DFT results

* TaNbGeSi3 [P4mm], (110) surface: DFT-PBEsol surface formation energy 2.2 J/m²